MgNi5 (space group Cmmm)
functional: r2SCAN+rVV10
density of states N(E) averaged over approximately EF ± 0.2 eV: 0.907 states/eV per atom
spin polarization near the Fermi level: -62.59 %
maximum site-projected spin moment: 0.650 μ_B

(110)-oriented MgAu2Bi surface (space group No. 123), 4.8 Å film
functional: r²SCAN
density of states N(E) averaged over approximately EF ± 0.2 eV: 0.459 states/eV per atom